First-principles data

[r2SCAN+rVV10] (31-40)-oriented 180° domain wall in InN with the wurtzite structure, kinked IDB*, kink spacing 3½ cells, migrating by kink motion, +4% biaxial strain perpendicular to the polar axis (remark: one structure has almost no gap): l_av(In), domain interior = 2.195 angstrom, mean bond length d_av of In in the domain-wall layer = 2.196 angstrom, mean In bond length at the transition state for domain-wall motion = 2.203 angstrom
[r2SCAN+rVV10] (In, Cl) co-doped anatase TiO2 (1 In_Ti + 1 Cl_O in 8 f.u.), lowest in energy of the arrangements tried, cell shape and volume relaxed, space group P1 (remark: not checked against measurements; functionals give different forms of the anatase cell): average In–ligand bond length = 2.084 angstrom, min. In bond length = 2.042 angstrom, effective coordination number (ECoN) of In = 4.3, maximum In displacement from the ideal position = 0.64 angstrom, average Ti–ligand bond length = 1.906 angstrom, min. Ti bond length = 1.799 angstrom
[r2SCAN+rVV10] 8-formula-unit cell of α-PbO2-phase TiO2 containing 1 In and 1 Sb in place of Ti atoms, lowest in energy of the arrangements tried, cell shape and volume relaxed, space group C2 (remark: not checked against measurements; the α-PbO2-type cell's phonons weren't tested): average In–ligand bond length = 2.125 angstrom, effective coordination number (ECoN) of In = 5.8, average Ti–ligand bond length = 1.943 angstrom, effective coordination number (ECoN) of Ti = 5.5, average Sb–ligand bond length = 1.977 angstrom, effective coordination number (ECoN) of Sb = 6